DFT results

Calculations on Pd₂CdF₆ (Pmn2₁, orthorhombic) with r2SCAN yield a calculated band gap of 2.09 eV.
Calculations on Au₆MgSb (P4/mmm, tetragonal) with r2SCAN yield a calculated band gap of 0.00 eV.
With r2SCAN+rVV10, we obtain for PdFeNaF₆ (P312, trigonal) a calculated band gap of 2.05 eV.
Calculations on Cu₄CaGe₂ (I4/mcm, tetragonal) with r2SCAN yield a calculated band gap of 0.00 eV.
With DD-r2SCANH with spin-orbit coupling, we obtain for TaHf₂LuO₈ (P2, monoclinic) a calculated band gap of 6.80 eV.
Calculations on MgNaP (P6₃/mmc, hexagonal) with r2SCAN yield a calculated band gap of 1.86 eV.
Calculations on GaNi (P2₁3, cubic) with r2SCAN+rVV10 yield a calculated band gap of 0.00 eV.
Calculations on RuSe₂ (I4̄2d, tetragonal) with r2SCAN yield a calculated band gap of 0.00 eV. When RuSe2 (pyrite, Pa-3) is measured, the optical gap is 1.0 eV (polycrystal).
With HSE06, we obtain for K2SbI6 (P21/c) a calculated band gap of 0.00 eV.
Calculations on ordered Mg₀.₈Hg₀.₂S (C2/m, monoclinic) with r2SCAN+rVV10 yield a calculated band gap of 2.18 eV.
Calculations on MoZnCa₂O₆ (R3, rhombohedral) with HSE06 yield a calculated band gap of 3.87 eV.
Calculations on ClF2 (P-1) with HSE06 yield a calculated band gap of 3.39 eV.
Calculations on Cu₃YTe₃ (R3̄, rhombohedral) with HSE06 yield a calculated band gap of 1.24 eV. Experiment gives Cu3YTe3 (trigonal, P-3) a band gap of 0.72 eV (thermal gap from conductivity).
With r2SCAN+U, we obtain for Cu2Mn3F10 (P-1) a calculated band gap of 0.53 eV.
Calculations on ReO3-type NbCaF₆ with r2SCAN yield a calculated band gap of 0.65 eV.
Calculations on K2Li3InTe4 (P42/nnm) with HSEsol yield a calculated band gap of 2.20 eV.
With r2SCAN+rVV10, we obtain for CsTiF4 (Pmma) a calculated band gap of 1.10 eV.
With HSE06, we obtain for PtLi₂O₆H₆ (P3̄1m, trigonal) a calculated band gap of 4.09 eV.
Calculations on Bi₂Au₃Rb₃ (R3̄m, rhombohedral) with HSE06 yield a calculated band gap of 1.36 eV.
Calculations on N₃S₄Br (P2₁/m, monoclinic) with HSE06 yield a calculated band gap of 2.05 eV.
With HSE06, we obtain for CsYW2O8 (Pccm) a calculated band gap of 5.97 eV.
With HSE06, we obtain for TaMgLiO₄ (Cmcm, orthorhombic) a calculated band gap of 5.83 eV.
Calculations on LiAgBa2O4 (P4/mmm) with HSE06 yield a calculated band gap of 2.16 eV.
With HSE06, we obtain for BiYO₂I₂ (P4mm, tetragonal) a calculated band gap of 2.64 eV.